Calculated properties

We ran r2SCAN meta-GGA on Y5RhSe4 (I4/mmm) and found that its field gradient Vzz (Rh) is 14.8 ×10²¹ V/m² and its field gradient's asymmetry (Rh) is 0.00.

When Rh2NbGe (I4/mmm) is calculated with r2SCAN meta-GGA, the field gradient Vzz (Rh) is 1.58 ×10²¹ V/m², the field gradient's asymmetry (Rh) is 0.00, the field gradient Vzz (Nb) is 0.14 ×10²¹ V/m², the field gradient's asymmetry (Nb) is 0.00, the quadrupole coupling size (Nb) is 1.08 MHz and the highest NQR line (Nb) is 0.180 MHz.

When Cu6WSiS8 (P6_3mc) is calculated with r2SCAN meta-GGA, the field gradient Vzz (W) is 2.50 ×10²¹ V/m², the field gradient's asymmetry (W) is 0.00, the field gradient Vzz (Si) is -0.133 ×10²¹ V/m² and the field gradient's asymmetry (Si) is 0.00.

We ran r2SCAN meta-GGA on Ac2HgPuO8 (P2/m) and found that its field gradient Vzz (Ac) is -32.6 ×10²¹ V/m² and its field gradient's asymmetry (Ac) is 0.38.

When NaAg2PSe4 (I-42m) is calculated with r2SCAN+rVV10, the field gradient Vzz (P) is 0.72 ×10²¹ V/m², the field gradient's asymmetry (P) is 0.00, the field gradient Vzz (Se) is 44.3 ×10²¹ V/m² and the field gradient's asymmetry (Se) is 0.36.

When Y4NiIn3 (P4/mmm) is calculated with r2SCAN meta-GGA, the field gradient Vzz (Ni) is 0.32 ×10²¹ V/m², the field gradient's asymmetry (Ni) is 0.00, the quadrupole coupling size (Ni) is 1.27 MHz and the highest NQR line (Ni) is 0.635 MHz.

When RbYSnTe3 (P21/m) is calculated with r2SCAN+rVV10, the field gradient Vzz (Rb) is -2.32 ×10²¹ V/m², the field gradient's asymmetry (Rb) is 0.46, the quadrupole coupling size (Rb) is 7.49 MHz, the highest NQR line (Rb) is 3.88 MHz, the field gradient Vzz (Y) is -0.94 ×10²¹ V/m² and the field gradient's asymmetry (Y) is 0.89.

When YMn3Ge2 (C2/m) is calculated with r2SCAN meta-GGA, the field gradient Vzz (Y) is -1.73 ×10²¹ V/m² and the field gradient's asymmetry (Y) is 0.87.

When ZrTa(PO4)3 (R3c) is calculated with r2SCAN meta-GGA, the field gradient Vzz (Zr) is 3.94 ×10²¹ V/m², the field gradient's asymmetry (Zr) is 0.00, the quadrupole coupling size (Zr) is 16.8 MHz, the highest NQR line (Zr) is 5.03 MHz, the field gradient Vzz (Ta) is -0.058 ×10²¹ V/m² and the field gradient's asymmetry (Ta) is 0.00.

We ran r2SCAN+rVV10 on KCaHoBr6 (P-31c) and found that its field gradient Vzz (K) is 0.034 ×10²¹ V/m², its field gradient's asymmetry (K) is 0.00, its quadrupole coupling size (K) is 0.050 MHz, its highest NQR line (K) is 0.025 MHz, its field gradient Vzz (Ca) is 0.23 ×10²¹ V/m² and its field gradient's asymmetry (Ca) is 0.00.

We ran r2SCAN meta-GGA on Sr2MnInS5 (Cmc2_1) and found that its field gradient Vzz (Mn) is -4.01 ×10²¹ V/m², its field gradient's asymmetry (Mn) is 0.91, its quadrupole coupling size (Mn) is 32.0 MHz, its highest NQR line (Mn) is 8.58 MHz, its field gradient Vzz (In) is 11.7 ×10²¹ V/m² and its field gradient's asymmetry (In) is 0.80.

When K(UO2)2(C2O4)2(OH)·2H2O (P21/m) is calculated with r2SCAN+U, the field gradient Vzz (K) is 0.86 ×10²¹ V/m², the field gradient's asymmetry (K) is 0.85, the quadrupole coupling size (K) is 1.25 MHz, the highest NQR line (K) is 0.696 MHz, the field gradient Vzz (U) is 110 ×10²¹ V/m² and the field gradient's asymmetry (U) is 0.12.

We ran r2SCAN meta-GGA on Na2Al(OH)4Cl (P4/nmm) and found that its field gradient Vzz (H) is 4.17 ×10²¹ V/m², its field gradient's asymmetry (H) is 0.04, its quadrupole coupling size (H) is 0.288 MHz, its highest NQR line (H) is 0.219 MHz, its field gradient Vzz (Cl) is 1.39 ×10²¹ V/m² and its field gradient's asymmetry (Cl) is 0.00.

When V2PtN (P63/mmc) is calculated with r2SCAN meta-GGA, the field gradient Vzz (V) is -0.53 ×10²¹ V/m², the field gradient's asymmetry (V) is 0.00, the quadrupole coupling size (V) is 0.671 MHz, the highest NQR line (V) is 0.144 MHz, the field gradient Vzz (N) is 0.06 ×10²¹ V/m² and the field gradient's asymmetry (N) is 0.00.

We ran r2SCAN meta-GGA on Pd3GaAs (Pmc21) and found that its field gradient Vzz (Ga) is 8.92 ×10²¹ V/m², its field gradient's asymmetry (Ga) is 0.33, its quadrupole coupling size (Ga) is 36.9 MHz, its highest NQR line (Ga) is 18.8 MHz, its field gradient Vzz (As) is 9.41 ×10²¹ V/m² and its field gradient's asymmetry (As) is 0.89.

We ran r2SCAN meta-GGA on Mg3NiPd2In3 (P-62m) and found that its field gradient Vzz (Mg) is -0.65 ×10²¹ V/m², its field gradient's asymmetry (Mg) is 0.76, its quadrupole coupling size (Mg) is 3.10 MHz, its highest NQR line (Mg) is 0.854 MHz, its field gradient Vzz (Ni) is 2.27 ×10²¹ V/m² and its field gradient's asymmetry (Ni) is 0.00.

We ran r2SCAN+rVV10 on C12H12BBrCdN8 (P4/n) and found that its field gradient Vzz (Cd) is 15.4 ×10²¹ V/m², its field gradient's asymmetry (Cd) is 0.00, its field gradient Vzz (B) is 0.033 ×10²¹ V/m², its field gradient's asymmetry (B) is 0.00, its quadrupole coupling size (B) is 0.032 MHz and its highest NQR line (B) is 0.016 MHz.

When LaZnB5O10 (P2_1/c) is calculated with r2SCAN meta-GGA, the field gradient Vzz (La) is -15.9 ×10²¹ V/m², the field gradient's asymmetry (La) is 0.35, the quadrupole coupling size (La) is 79.3 MHz, the highest NQR line (La) is 16.8 MHz, the field gradient Vzz (Zn) is 6.23 ×10²¹ V/m² and the field gradient's asymmetry (Zn) is 0.28.

We ran r2SCAN meta-GGA on Zr2WO4(PO4)2 (Pbcn) and found that its field gradient Vzz (Zr) is -5.06 ×10²¹ V/m², its field gradient's asymmetry (Zr) is 0.22, its quadrupole coupling size (Zr) is 21.5 MHz, its highest NQR line (Zr) is 6.40 MHz, its field gradient Vzz (W) is 3.60 ×10²¹ V/m² and its field gradient's asymmetry (W) is 0.39.

We ran r2SCAN meta-GGA on Sc3ZrNi2 (Pmc2_1) and found that its field gradient Vzz (Zr) is 2.78 ×10²¹ V/m², its field gradient's asymmetry (Zr) is 1, its quadrupole coupling size (Zr) is 11.8 MHz and its highest NQR line (Zr) is 3.14 MHz.

We ran r2SCAN meta-GGA on Gd3CuSiS7 (P6_3) and found that its field gradient Vzz (Gd) is -10.5 ×10²¹ V/m², its field gradient's asymmetry (Gd) is 0.84, its quadrupole coupling size (Gd) is 323 MHz, its highest NQR line (Gd) is 180 MHz, its field gradient Vzz (Cu) is 8.76 ×10²¹ V/m² and its field gradient's asymmetry (Cu) is 0.00.

When Sc3Zn2Al2 (C2/m) is calculated with r2SCAN meta-GGA, the field gradient Vzz (Zn) is -1.59 ×10²¹ V/m², the field gradient's asymmetry (Zn) is 0.52, the quadrupole coupling size (Zn) is 4.69 MHz, the highest NQR line (Zn) is 1.34 MHz, the field gradient Vzz (Al) is -0.98 ×10²¹ V/m² and the field gradient's asymmetry (Al) is 0.50.

When YIr2AlB (Cmcm) is calculated with r2SCAN meta-GGA, the field gradient Vzz (Y) is -1.54 ×10²¹ V/m², the field gradient's asymmetry (Y) is 0.44, the field gradient Vzz (Al) is 2.33 ×10²¹ V/m², the field gradient's asymmetry (Al) is 0.27, the quadrupole coupling size (Al) is 8.25 MHz and the highest NQR line (Al) is 2.44 MHz.

When Ba4CoI2O12 (R-3m) is calculated with r2SCAN meta-GGA, the field gradient Vzz (Co) is 6.85 ×10²¹ V/m², the field gradient's asymmetry (Co) is 0.02, the quadrupole coupling size (Co) is 69.6 MHz, the highest NQR line (Co) is 14.9 MHz, the field gradient Vzz (I) is 1.24 ×10²¹ V/m² and the field gradient's asymmetry (I) is 0.18.

When ZrNiAl-type LaPtSn is calculated with r2SCAN meta-GGA, the field gradient Vzz (La) is -4.51 ×10²¹ V/m², the field gradient's asymmetry (La) is 0.41, the quadrupole coupling size (La) is 22.5 MHz, the highest NQR line (La) is 4.74 MHz, the field gradient Vzz (Sn) is 7.91 ×10²¹ V/m² and the field gradient's asymmetry (Sn) is 0.00.

When Ca2RhC2 (P-3m1) is calculated with r2SCAN meta-GGA, the field gradient Vzz (Ca) is 3.36 ×10²¹ V/m², the field gradient's asymmetry (Ca) is 0.00, the quadrupole coupling size (Ca) is 3.32 MHz, the highest NQR line (Ca) is 0.711 MHz, the field gradient Vzz (Rh) is -22.0 ×10²¹ V/m² and the field gradient's asymmetry (Rh) is 0.00.

We ran r2SCAN+rVV10 on Re2O5(SO4)2 (Pba2) and found that its field gradient Vzz (Re) is 13.9 ×10²¹ V/m², its field gradient's asymmetry (Re) is 0.67, its quadrupole coupling size (Re) is 653 MHz, its highest NQR line (Re) is 182 MHz, its field gradient Vzz (S) is -6.69 ×10²¹ V/m² and its field gradient's asymmetry (S) is 0.68.

We ran r2SCAN meta-GGA on RhAgSn4 (I4/mcm) and found that its field gradient Vzz (Rh) is -2.66 ×10²¹ V/m², its field gradient's asymmetry (Rh) is 0.00, its field gradient Vzz (Ag) is -7.67 ×10²¹ V/m², its field gradient's asymmetry (Ag) is 0.00, its field gradient Vzz (Sn) is 6.92 ×10²¹ V/m² and its field gradient's asymmetry (Sn) is 0.61.

We ran r2SCAN+U on CoRhTeO6 (P-31c) and found that its field gradient Vzz (Te) is 5.82 ×10²¹ V/m², its field gradient's asymmetry (Te) is 0.01, its field gradient Vzz (O) is -11.3 ×10²¹ V/m², its field gradient's asymmetry (O) is 0.51, its quadrupole coupling size (O) is 6.99 MHz and its highest NQR line (O) is 2.00 MHz.

When LaAuAl4Si2 (R-3m) is calculated with r2SCAN meta-GGA, the field gradient Vzz (La) is 1.51 ×10²¹ V/m², the field gradient's asymmetry (La) is 0.00, the quadrupole coupling size (La) is 7.50 MHz, the highest NQR line (La) is 1.61 MHz, the field gradient Vzz (Si) is -1.53 ×10²¹ V/m² and the field gradient's asymmetry (Si) is 0.00.

When Cr3Si-type Mo3Si is calculated with r2SCAN meta-GGA, the field gradient Vzz (Mo) is 4.88 ×10²¹ V/m², the field gradient's asymmetry (Mo) is 0.00, the quadrupole coupling size (Mo) is 2.60 MHz, the highest NQR line (Mo) is 0.779 MHz and the field gradient Vzz (Si) is 0.00 ×10²¹ V/m².

When Cs6AlS4 (P6_3mc) is calculated with r2SCAN+rVV10, the field gradient Vzz (Al) is 0.25 ×10²¹ V/m², the field gradient's asymmetry (Al) is 0.00, the quadrupole coupling size (Al) is 0.872 MHz and the highest NQR line (Al) is 0.262 MHz.